{"formula": "TaMo₂CrN₄", "sg": "P6̄m2, No. 187", "case": "neutral tantalum vacancy (V_Ta), supercell of 32 atoms", "xc": "DFT-PBEsol", "remark": "doubtful: the average over energy may be far from the value at the Fermi level itself, and can even change the other way", "N(E) within ~0.4 eV of E_F [states/eV per atom]": 0.549}